First-principles data

Calculations on the oxygen vacancy with 2 adjacent Hf replaced by 2 La near the interface between amorphous HfO2 and amorphous InGaZnO4 (5.7 Å from interface 1 on the amorphous HfO2 side) with TASK (remark: one site in one model; shallow levels aren't counted) yield a stable defect charge at EF − EV = 0, with EV that of a-InGaZnO4 of 2 e and an equilibrium charge state at EF = EC in a-InGaZnO4 of 0.00 e.
Calculations on antipolar orthorhombic (Pbca) HfO2 with C on 1.56% of the anion sites and compensating vacancies on 1.56% of the O sites (stress-free, Hf32CO62 cell) with LDA (remark: not checked against measurements) yield a total energy difference with respect to the polar Pca2_1 polymorph of -15.4 meV per formula unit.
With r²SCAN + T-matrix and Boltzmann transport, we obtain for P on N's site in beta-Si3N4 (P63/m) (6h N site, charge -2, P relaxed off the site, no free-carrier scattering, 1e20 defects/cm³, averaged over directions) (remark: this method missed its lab check on dopants that give free carriers; the defect's scattering is probably a little low; this method makes the pure crystal's conductivity far too high) a κL (300 K, boundary MFP 20 nm) of 15.5 W m-1 K-1, a κL (300 K, boundary MFP 100 nm) of 27.8 W m-1 K-1 and a κL (300 K, boundary MFP 1000 nm) of 48.7 W m-1 K-1.
With r²SCAN ΔSCF on r²SCAN+rVV10 geometries, we obtain for a surface O atom (bonded to 3 Hf, and to Hf of the adsorbate; 1.0 Å below the adsorbate-free surface's top heavy atom) beside the adsorbed product of the step O-H* + O-Hf(OtBu)3* → (O)2Hf(OtBu)2* + tBuOH (earlier: Hf(OtBu)4 binds at O-H and loses OtBu as tBuOH) on hydroxylated monoclinic HfO2 (-111) facet with 2.3 terminal OH and 2.3 μ-OH groups per nm² (adsorbed at a surface density of 0.76 × 10¹⁴ per cm²) (remark: its lab check passed, but had no case like this; the product may have lower forms) a binding energy Eb of the oxygen 1s level with respect to the vacuum level of the surface without adsorbates (calibrated to one measured line) of 535.35 eV, an EB(O 1s) − EB(substrate O 1s) of 0.14 eV, an initial-state contribution to the substrate-referenced oxygen 1s binding-energy shift of 0.17 eV and a core-hole screening contribution to the O 1s BE shift relative to the substrate signal of -0.03 eV.
Calculations on an O atom (bonded to 1 Ga and 2 Zn; 2.82 Å from the defect) at an O vacancy holding one H (charge -1; as H on metal; the missing O was bonded to 3 In; nearest metals In at 1.7 Å, In at 1.7 Å, In at 2.2 Å, Zn at 3.1 Å and Zn at 3.3 Å) in amorphous InGaZnO4 with a low mass density of 4.75 g cm⁻³ with HSE06 on r²SCAN geometries (remark: such values missed their lab check; a learned potential made the glass; it may ionize in a larger cell; metals trap two of the electrons, and in HSE06 such forms are almost never as stable as charge +1) yield a NQCC C_Q for ¹⁷O of 5.63 MHz.
With r²SCAN+rVV10 on rescaled rev-vdW-DF2 geometries, we obtain for a single Hf-for-Zr substitution 4.6 Å under the terminating Si plane of ZrSi2(021) (unit-cell axes c < a < b) (remark: the same calculation in rev-vdW-DF2 missed its lab check on pure metals) a substitutional energy of Hf at the Zr site (μ_Hf and μ_Zr from the pure solids) of 0.27 eV.
With RPBE//r²SCAN+rVV10, we obtain for the reaction PH3(g) → PH2* + H* (dissociative adsorption; PH2 goes to the In atom and H to the As atom) at a threefold atom at the trench's edge and the dimer atom that it bears (bare In and bare As) on clean β2(2×4)-reconstructed InAs(001) (slab model with a 2.96 nm² lateral cell) (remark: not checked against measurements) an adsorption energy before reaction (negative if bound) of -0.09 eV and a reaction energy from separated reactants to product of -0.05 eV.
Calculations on a Zn dopant on an Al site (ZnAl) in Ti2AlN (#194) with optB86b-vdW on r²SCAN geometries (remark: not checked against measurements) yield a solution energy of Zn relative to bulk Zn and bulk Al of 0.52 eV.
Calculations on an O atom (bonded to 2 W at 1.99 to 2.11 Å and 1 Hf at 2.04 Å; 2.9 Å from the defect's centre; 1.3 Å outside the electrode's outer plane that the polarization points away from) at N on O's site (1.3 Å outside the electrode's outer plane that the polarization points away from) in a stack of W(001)/o-Hf0.5Zr0.5O2/W(001) heterostructure with excess O at an areal density of 6.0 nm⁻² with PBEsol ΔSCF on r²SCAN geometries (remark: atoms' shifts narrowly missed their lab check; one small model of the interface; the stack has a lower, rebuilt form) yield a XPS binding-energy shift of O 1s from the same atom's defect-free value of -0.12 eV, an initial-state O 1s binding energy shift relative to the same atom in the defect-free structure of -0.14 eV and a final-state relaxation contribution to the O 1s BE shift vs. the same atom with no defect of 0.02 eV.
Calculations on the recoil ejection of MgCl from the surface of initially bare MgO(100), then modified (O replaced by 2 Cl: 0.7 per nm²) (kick along the outward normal to the group MgCl as a whole with ligands that it shared with its neighbours, which has 4 Mg-O and 3 Cl-Mg bonds to the surface and whose Mg lies 2.45 Å below the highest atom, 1.41 nm² cell at 0 K, one trajectory after a recoil of 15.18 eV) with r²SCAN molecular dynamics yield a net rise of the MgCl over the first 68.51 fs of 3.53 Å, a net rise of the MgCl over the first 85.85 fs of 4.03 Å, a net rise of the MgCl over the first 106.07 fs of 4.50 Å and a net rise of the MgCl over the first 135.38 fs of 5.02 Å.
Calculations on an ordered alloy with Bi on 1 of 8 N sites in AlN (P63mc) (wurtzite structure, neutral Al8N7Bi cell of symmetry P3m1, in shear on (10-10) along [-12-10], other stresses relaxed) with r²SCAN yield a bond distance r_Al–N (bond with the largest elongation, shear strain 0%) of 2.006 Å, a bond distance r_Al–N (bond with the largest elongation, shear strain 1.4%) of 2.014 Å, a bond distance r_Al–N (bond with the largest elongation, shear strain 3.5%) of 2.027 Å, a bond distance r_Al–N (bond with the largest elongation, shear strain 7%) of 2.053 Å, a bond distance r_Al–N (bond with the largest elongation, shear strain 10.5%) of 2.092 Å and a bond distance r_Al–N (bond with the largest elongation, shear strain 12.2%) of 2.118 Å.
With harmonic transition-state theory on optB88-vdW//rev-vdW-DF2, we obtain for the fragmentation of adsorbed SiCl4 into adsorbed SiCl3 and one chlorine adatom on the Si-terminated (112) face of tetragonal WSi2 with silicon predeposited at an areal density of 14.5 atoms/nm² (slab area 1.24 × 10⁻¹⁴ cm² per cell) (remark: the same calculation in rev-vdW-DF2 missed its lab check on clean surfaces' barriers; the search may have missed a lower arrangement of the layer; the saddle is mainly another motion than the bond's breaking) a log10 γ at 300 °C, γ = reaction probability per gas-surface collision of -3.0.
Calculations on the Au interstitial (Au_{i}) in α-aluminium oxide (#167) (charge 0, spin 1/2, about C1 symmetry, nucleus: Al with 5 O at 1.77 to 2.10 Å, 2.41 Å from the atom with the most spin) with r²SCAN on HSE06 geometries (remark: this charge is never the stable one; the isotropic part lacks core polarization) yield an a_iso(²⁷Al) of 83.3 MHz and a ²⁷Al dipolar hyperfine coupling b (A∥ = a_iso + 2b) of 5.34 MHz.
With r²SCAN+rVV10, we obtain for a wurtzite-structured Al0.67Sc0.33N(0001) thin film with ruthenium (0001) top and bottom electrodes shorted together (8 cation planes thick, ordered alloy with zigzag chains of the rarer cation, hcp Ru strained to fit the film, abrupt single-domain model, with 2/3 N added for each outermost cation at its top interface, polarized away from the top interface, at the interface that the polarization points away from) (remark: not checked against measurements) an areal density of N-N bonds of 3.6 per nm², a shortest length of N-N bonds of 1.36 Å and a mean length of N-N bonds of 1.36 Å.
With HSE06, we obtain for S on Si's site next to interstitial Ni in diamond cubic Si (Fd-3m) (charge +1, spin 1/2, about C1 symmetry, nucleus: Si with 4 Si at 2.34 to 2.36 Å, 7.01 Å from the atom with the most spin) a spin density integrated over the atom's Voronoi cell of 0.010 electrons, a s contribution to the site's PAW-sphere spin magnetisation of 0.002 electrons and a Np↑ − Np↓ in the atom's PAW sphere of 0.002 electrons.
Calculations on an In atom (bonded to 5 O; 3.57 Å from the defect) at an O vacancy (charge +2; the missing O was bonded to 2 In and 1 Zn; nearest metals In at 2.4 Å, Zn at 2.5 Å, In at 2.6 Å, In at 3.3 Å and In at 3.6 Å) in amorphous oxide with a metal composition of In:Ga:Zn = 10:1:1 with HSE06 on r²SCAN geometries (remark: such values missed their lab check, which had only other elements; a learned potential made the glass; the structure isn't a minimum in HSE06; includes a lasting rearrangement of the glass) yield a ¹¹⁵In quadrupolar coupling constant C_Q of -261 MHz.
Calculations on an O atom (bonded to 3 In and 1 Zn; 3.02 Å from the defect) at an O vacancy (charge 0; the missing O was bonded to 4 In; nearest metals In at 2.0 Å, In at 2.1 Å, In at 2.2 Å, In at 2.6 Å and Ga at 3.5 Å) in amorphous oxide with a metal composition of In:Ga:Zn = 3:1:2 with LAK on r²SCAN geometries (remark: such values missed their lab check; a learned potential made the glass; includes a lasting rearrangement of the glass; the sign means little, as η is near 1) yield a NQCC C_Q for ¹⁷O of 2.47 MHz.
Calculations on one Bi atom on free-standing monolayer 1H-MoSe2 with O in place of one Se of the upper face (where it lands from below) with r²SCAN+rVV10 yield a QB(Bi) of 0.11 e, a site-projected moment of Bi (Hirshfeld scheme) of 2.58 Bohr magnetons, a total magnetic moment of 3 Bohr magnetons and a d_min(Bi–Se) of 3.55 Å.
With TASK, we obtain for V_O near the m-HfO2(001)/a-SiO2 interface (2.0 Å from interface 1 on the amorphous SiO2 side) (remark: one site in one model; shallow levels aren't counted; a nearby site is lower; a lower state of another sort isn't counted) a stable charge state (EF at VBM of monoclinic HfO2) of 2 e and an equilibrium charge state q for EF at the monoclinic HfO2 CBM of 0.00 e.
With r²SCAN on HSE06 geometries, we obtain for a Re dopant on a Ga site (ReGa) in beta-gallia (#12) (charge +1, spin 3/2, on the Ga site with 6 O at a mean 2.00 Å, about Cs symmetry, nucleus: O with 2 Ga at 1.86 to 1.98 Å and 1 Re at 2.00 Å, 2.0 Å from the atom with the most spin, mean of 2 alike) a CQ(¹⁷O) of 4.94 MHz and a spin density integrated over the atom's Voronoi cell of 0.123 electrons.
Calculations on the gas-phase reaction Cr(PF3)4 → Cr(PF3)3 + PF3 with a collision-limit estimate on CCSD(T)//PBE0-D3(BJ) (remark: not checked against measurements; a ground state's spin is unsure) yield a common logarithm of an upper bound on the high-pressure-limit rate constant in s⁻¹ at 200 °C of 2.4.
Calculations on an Al atom (bonded to 4 O at 1.78 to 1.90 Å and 1 N at 1.95 Å; 2.4 Å into the amorphous Al2O3 from the electrode's outer plane) in a stack of amorphous Al2O3 film with TaN(001) top and bottom electrodes with r²SCAN (remark: one small model of the interface; the stack has a lower, rebuilt form) yield an Al Bader charge (ground state) of 2.57 e and a number of extra electrons on the core-ionised atom in bands within approximately 1 eV of the Fermi level of 0.04.
With RPBE//r²SCAN+rVV10, we obtain for the reaction O-H* + O-As(NMe2)2* → (O)2As(NMe2)* + HNMe2 (later ligand exchange; following O-H* + As(NMe2)3 → O-As(NMe2)2* + HNMe2; the grafted As is bonded to one O of the surface) on OH-terminated amorphous SiO2 (4.1 OH nm⁻²) (simulation box cross-sectional area: 1.45 nm2) (remark: not checked against measurements; one patch of a glass that a learned potential made) a reaction energy to the separated products of -0.07 eV, a reaction energy to the bound products, pre-desorption of 0.11 eV and an E_des of the gas-phase product of -0.18 eV.
Calculations on the reaction TiI* → Ti* + I* on Al-terminated γ-TiAl(110) precovered with 17.5 Al per nm² (slab area 1.37 × 10⁻¹⁴ cm² per cell) with rev-vdW-DF2 (remark: this method missed its lab check on clean surfaces' barriers) yield an activation energy (Ea) relative to the adsorbed reactant state of 0.93 eV, an Ea,rev (from separately adsorbed products) of 0.29 eV and a difference in gas-referenced transition-state energy between the covered and clean surfaces (covered − clean) of 0.17 eV.